Computed values

r²SCAN run on Sc₁₃Hf₂ [P1̄, #2] finished: nearest neighbours (Sc–Hf) = 2.87 Å, nearest neighbours (Sc–Sc) = 2.91 Å
r²SCAN run on NbCoNi₆ [C2/m, #12] finished: nearest neighbours (Ni–Ni) = 2.45 Å, nearest neighbours (Co–Ni) = 2.46 Å, nearest neighbours (Nb–Ni) = 2.54 Å
r²SCAN+U run on Li₂SrMnCl₆ [R3, #146] finished: nearest neighbours (Li–Cl) = 2.45 Å, nearest neighbours (Mn–Cl) = 2.55 Å, nearest neighbours (Sr–Cl) = 2.84 Å
r²SCAN run on LaScAgGa [F4̄3m, #216] finished: nearest neighbours (La–Ag) = 3.14 Å, nearest neighbours (Sc–Ga) = 3.14 Å
r²SCAN+rVV10 run on K₂PdBr₂Cl₂ [Cmmm, #65] finished: nearest neighbours (Pd–Cl) = 2.32 Å, nearest neighbours (Pd–Br) = 2.46 Å, nearest neighbours (K–Cl) = 3.17 Å
r²SCAN+rVV10 run on C8H13CuN5O7 [P-1] finished: nearest neighbours (O–H) = 0.97 Å, nearest neighbours (N–H) = 1.03 Å, nearest neighbours (C–H) = 1.08 Å, nearest neighbours (C–O) = 1.25 Å, nearest neighbours (C–N) = 1.31 Å, nearest neighbours (N–N) = 1.36 Å
r²SCAN run on SrZnAl [Pnma, #62] finished: nearest neighbours (Zn–Al) = 2.70 Å, nearest neighbours (Sr–Zn) = 3.23 Å
r²SCAN+rVV10 run on LiBaHoTe3 [Cmcm] finished: nearest neighbours (Li–Te) = 2.71 Å, nearest neighbours (Ho–Te) = 3.04 Å, nearest neighbours (Ba–Te) = 3.46 Å
r²SCAN run on Zr₂SnGeTe₂ [P4̄m2, #115] finished: nearest neighbours (Sn–Ge) = 2.82 Å, nearest neighbours (Zr–Sn) = 3.00 Å, nearest neighbours (Zr–Te) = 3.02 Å
r²SCAN run on TbNiGe₂ [Cmcm, #63] finished: nearest neighbours (Ni–Ge) = 2.28 Å, nearest neighbours (Tb–Ge) = 3.11 Å
r²SCAN+rVV10 run on C11H7ClO3 [P-1] finished: nearest neighbours (C–H) = 1.08 Å, nearest neighbours (C–O) = 1.22 Å, nearest neighbours (C–C) = 1.36 Å, nearest neighbours (C–Cl) = 1.74 Å
r²SCAN+rVV10 run on Rb₅O₂Cl [I4/mcm, #140] finished: nearest neighbours (Rb–O) = 2.67 Å, nearest neighbours (Rb–Cl) = 3.39 Å
r²SCAN run on BaZn₂GaAl [I4̄m2, #119] finished: nearest neighbours (Zn–Al) = 2.65 Å, nearest neighbours (Zn–Ga) = 2.65 Å, nearest neighbours (Ba–Zn) = 3.39 Å
r²SCAN+rVV10 run on Rb₃GeCl₇ [P4/mbm, #127] finished: nearest neighbours (Ge–Cl) = 2.27 Å, nearest neighbours (Rb–Cl) = 3.29 Å
r²SCAN+rVV10 run on CaAu₂SnS₄ [I222, #23] finished: nearest neighbours (Au–S) = 2.32 Å, nearest neighbours (Sn–S) = 2.43 Å, nearest neighbours (Ca–S) = 2.81 Å
r²SCAN+rVV10 run on CsHfS₃ [C2/c, #15] finished: nearest neighbours (S–S) = 2.11 Å, nearest neighbours (Hf–S) = 2.41 Å, nearest neighbours (Cs–S) = 3.34 Å